ordered Hf0.75Zr0.25O2 (P-4m2), biaxially strained by -3% in the (110) plane, cell otherwise fixed by GW (G₀W₀@PBE) -> calculated Eg^dir 5.929 eV
C10H12N4O5S (P1) by HSE06+D3 -> calculated Eg^dir 4.349 eV
C4H5N3Se (P-1), 3 GPa by r2SCAN+D3(BJ) -> calculated Eg^dir 3.399 eV
Ba3O4Pb (Amm2) by hybrid DFT (HSE06) -> calculated Eg^dir 3.281 eV, median ħω of optical transitions 8.403 eV
C6H4ClNO (P2_1) by DD-PBE0 -> calculated Eg^dir 2.733 eV
Li4Sr4Bi3Sb (I4mm), +1.5% uniaxial strain along [100] by DD-r2SCANH -> calculated Eg^dir 1.468 eV
Ba6GeO2Si (I-42m), uniaxial strain ε = +1.5% along [110] by HSE12s -> calculated Eg^dir 0.244 eV
Ba2CuInO3S (P4/nmm), under +3% shear between [110] and [001] by MN15 (remark: doubtful: the cells may differ in a second way, such as a distortion that only some of them made, so their differences needn't come from the stated change) -> calculated Eg^dir 3.372 eV
BaGe3O4 (P-62c), biaxially strained by +2.4% in the (10-10) plane, cell otherwise fixed by GW (G₀W₀@HSE06) -> calculated Eg^dir 3.830 eV
GaInO3 II by DFT (PBEsol) -> calculated Eg^dir 1.774 eV; vs experimental value: GaInO3 (β-Ga2O3 type, C2/m): band gap = 3.3 eV (approximate)
C18H8N4O2 (C2/m) by r2SCAN+D3(BJ) -> calculated Eg^dir 1.770 eV
GaIrSrTi (F-43m) by HLE16 -> calculated Eg^dir 0.518 eV